DFT results

Calculations on a self-supporting film (orientation (100), thickness 1.31 nm) of cobalt monosilicide in P2₁3 (24 atomic layers, both surfaces Co/Si-terminated and cleaved 0.87 Å above the next Co/Si layer) with RPBE on rescaled r²SCAN geometries (remark: this method missed its lab check on elements' work functions) yield a WF of 4.43 eV. With RPBE//r²SCAN+rVV10, we obtain for S-covered NiAl(110) at a coverage of 1.1 S atoms/nm², starting from the clean surface (surface unit cell of 0.92 nm²) (remark: r2SCAN+rVV10 missed its lab check on level shifts) a work function (WF) of 4.68 eV and a work function change upon surface modification of 0.06 eV. With r²SCAN+rVV10, we obtain for a pseudomorphic Nb film on Rh(111) (1 ML coverage) (remark: the slab's magnetism may be an artefact) a workfunction of 5.15 eV, a shortest distance between the first layer and substrate Rh atoms of 2.73 Å, a first-layer Bader charge per atom of 0.35 e, an absolute Hirshfeld spin moment per atom of the top layer of 0.25 μ_B and a d-band center of the topmost atomic layer (E_F = 0) of 0.79 eV. With rev-vdW-DF2, we obtain for an adlayer of Me-amd on Al/Sc-terminated Al₃Sc(111) (2.03 nm² cell, Me-amd: N,N'-dimethylacetamidinate) (remark: a forced packing, past saturation) a work function at an adsorbate density of 4.4 nm⁻² of 2.32 eV and a mean net charge per adsorbate from Bader analysis, coverage 4.4 per nm² of -0.93 e. Calculations on H-covered TiN(100) at a coverage of 5.6 H atoms/nm², starting from the clean surface (surface unit cell of 0.71 nm²) with rev-vdW-DF2//r²SCAN+rVV10 (remark: a rebuilt layer, which a real surface needn't reach) yield a work function (WF) of 3.67 eV and a work function change upon surface modification of 0.48 eV. With r²SCAN+rVV10, we obtain for a pseudomorphic Os film on Ni(111) (3-monolayer film) (remark: the program warned about an electronic state) a workfunction of 5.39 eV, a shortest distance between the first layer and substrate Ni atoms of 2.59 Å, a first-layer Bader charge per atom of -0.05 e, an absolute Hirshfeld spin moment per atom of the top layer of 0.00 μ_B and a d-band center of the topmost atomic layer (E_F = 0) of -2.34 eV. Calculations on an unsupported nanowire of diameter 0.62 nm with its axis along [001], made of platinum monosilicide in Pnma (wire stoichiometry Pt₆Si₆, 12 atoms in the 1D unit cell) with DFT (r2SCAN) (remark: this method missed its lab check on elements' work functions; partly reconstructed from the ideal cut; counted from a Fermi level inside its gap) yield a WF of 4.80 eV. Calculations on a pseudomorphic Al film on Ti(0001) (3-monolayer film) with r²SCAN+rVV10 (remark: the slab's magnetism may be an artefact) yield a workfunction of 4.03 eV, a shortest distance between the first layer and substrate Ti atoms of 2.81 Å and an absolute Hirshfeld spin moment per atom of the top layer of 0.00 μ_B. Calculations on an adlayer of dmbd on Ru(10-11) (0.93 nm² cell, dmbd: 2,3-dimethylbutadiene) with rev-vdW-DF2 (remark: a forced packing, past saturation) yield a work function at an adsorbate density of 4.3 nm⁻² of 3.13 eV and a mean net charge per adsorbate from Bader analysis, coverage 4.3 per nm² of -0.48 e. Calculations on I-covered RuAl(110) at a coverage of 4.0 I atoms/nm², starting from the clean surface (surface unit cell of 1.00 nm²) with r²SCAN+rVV10 (remark: r2SCAN+rVV10's magnetism here may be an artefact; this method missed its lab check on level shifts) yield a work function (WF) of 4.68 eV and a work function change upon surface modification of -0.15 eV. Calculations on a layer of adsorbed C₆H₆ on Si-terminated C49 TiSi₂(021) (lattice parameters a < c < b) (1.36 nm² surface supercell) with rev-vdW-DF2 yield a work function at an adsorbate density of 2.9 nm⁻² of 4.58 eV and a mean net charge per adsorbate from Bader analysis, coverage 2.9 per nm² of -0.02 e. With DFT (r2SCAN), we obtain for a self-supporting film (orientation (110), thickness 0.73 nm) of metallic silver in Fm-3m (5-layer slab) (remark: this method missed its lab check on elements' work functions) a WF of 4.13 eV. Calculations on H/Al(111) with 3.6 H atoms nm⁻² adsorbed on the originally clean surface (surface unit cell of 0.83 nm²) with r²SCAN+rVV10 (remark: this method missed its lab check on level shifts) yield a work function (WF) of 4.36 eV and a work function change upon surface modification of 0.17 eV. With rev-vdW-DF2, we obtain for HCOO(ads) on Rh(211) (1.07 nm² surface supercell) a work function at an adsorbate density of 7.5 nm⁻² of 4.98 eV, a mean net charge per adsorbate from Bader analysis, coverage 7.5 per nm² of -0.50 e, a work function at an adsorbate density of 8.4 nm⁻² of 5.11 eV, a mean net charge per adsorbate from Bader analysis, coverage 8.4 per nm² of -0.48 e, a work function at an adsorbate density of 9.4 nm⁻² of 5.58 eV and a mean net charge per adsorbate from Bader analysis, coverage 9.4 per nm² of -0.47 e. Calculations on a pseudomorphic Au film on Fe(100) (3-monolayer film) with r²SCAN+rVV10 yield a workfunction of 5.31 eV, a shortest distance between the first layer and substrate Fe atoms of 2.69 Å, a first-layer Bader charge per atom of -0.33 e, an absolute Hirshfeld spin moment per atom of the top layer of 0.02 μ_B and a d-band center of the topmost atomic layer (E_F = 0) of -3.50 eV. With rev-vdW-DF2, we obtain for CHC adlayer on the Al-terminated θ-CuAl₂(001) surface (1.46 nm² surface supercell) (remark: the surface itself rearranges) a work function at an adsorbate density of 2.7 nm⁻² of 3.93 eV, a mean net charge per adsorbate from Bader analysis, coverage 2.7 per nm² of -2.72 e, a work function at an adsorbate density of 6.2 nm⁻² of 3.80 eV, a mean net charge per adsorbate from Bader analysis, coverage 6.2 per nm² of -2.57 e, a work function at an adsorbate density of 10.9 nm⁻² of 3.52 eV and a mean net charge per adsorbate from Bader analysis, coverage 10.9 per nm² of -1.92 e. Calculations on an unsupported nanowire of diameter 1.46 nm with its axis along [111], made of AlPt in P2₁3 (wire stoichiometry Al₄₉Pt₄₉, 98 atoms in the 1D unit cell) with RPBE on rescaled r²SCAN geometries (remark: this method missed its lab check on elements' work functions) yield a WF of 4.50 eV. With rev-vdW-DF2, we obtain for PF₃ adlayer on the Co/Si-terminated CoSi₂(110) surface (1.21 nm² surface supercell) a work function at an adsorbate density of 5.8 nm⁻² of 5.57 eV and a mean net charge per adsorbate from Bader analysis, coverage 5.8 per nm² of -0.09 e. With rev-vdW-DF2, we obtain for Si adatom layer on the (0001) face of cobalt (0.85 nm² surface supercell) (remark: at best metastable in rev-vdW-DF2) a work function at an adsorbate density of 16.5 nm⁻² of 4.86 eV and a mean net charge per adsorbate from Bader analysis, coverage 16.5 per nm² of 0.13 e. With r²SCAN+rVV10, we obtain for a single Mo atom on free-standing graphene with an N-doped divacancy (4 rim C atoms replaced by N) (as adsorbed, periodic sheet model with 70 atoms) a work function of the face carrying the atom of 4.06 eV. Calculations on a pseudomorphic Ir film on Pt(111) (1 ML coverage) with r²SCAN+rVV10 (remark: the slab's magnetism may be an artefact) yield a workfunction of 5.75 eV, a shortest distance between the first layer and substrate Pt atoms of 2.70 Å, a first-layer Bader charge per atom of 0.00 e, an absolute Hirshfeld spin moment per atom of the top layer of 0.53 μ_B and a d-band center of the topmost atomic layer (E_F = 0) of -2.05 eV. Calculations on a self-supporting film (orientation (110), thickness 1.81 nm) of moly disilicide in I4/mmm (8-layer slab) with DFT (r2SCAN) (remark: this method missed its lab check on elements' work functions) yield a WF of 4.06 eV. Calculations on pseudomorphic Mo on Ir(110) (2 monolayers) with r²SCAN+rVV10 yield a workfunction of 3.87 eV, a shortest distance between the first layer and substrate Ir atoms of 2.66 Å, a first-layer Bader charge per atom of 0.55 e, an absolute Hirshfeld spin moment per atom of the top layer of 0.00 μ_B and a d-band center of the topmost atomic layer (E_F = 0) of -0.05 eV. With r²SCAN+rVV10, we obtain for pseudomorphic zinc on TiN(111) with a complete oxygen monolayer in the next nitrogen sites (1 ML coverage) (remark: an idealized termination) a workfunction of 4.42 eV, a shortest distance between the first layer and substrate O atoms of 2.09 Å, a first-layer Bader charge per atom of 0.26 e and an absolute Hirshfeld spin moment per atom of the top layer of 0.00 μ_B.